ZrHfO₄ [Pc, #7], missing O atom adjacent to Si at the Hf position, polar orthorhombic phase, Hf and Zr in alternate (001) planes, charge -1, spin 1/2, on the O site with 2 Hf and 1 Zr at a mean 2.11 Å, about C1 symmetry, nucleus: Zr with 7 O at 2.09 to 2.29 Å, 3.12 Å from the atom with the most spin
functional: DFT-HSE06
remark: the isotropic part is numerically unsure by about 3 MHz; the isotropic part lacks core polarization
principal ⁹¹Zr hyperfine value (smallest in size): 6.21 MHz
principal ⁹¹Zr hyperfine value (middle in size): 16.0 MHz
principal ⁹¹Zr hyperfine value (largest in size): 19.9 MHz